compound; space group; functional; calculated band gap Eg [eV]
Cs2Pb2Br5F; Amm2, orthorhombic; HSE; 2.73
Sn3AsTe2; C2/c; HSE; 0.00
Cu2CdO4; I41/a; HSE; 1.76
C7H6Cl2N2O; P2_1/c, monoclinic; HSE; 4.97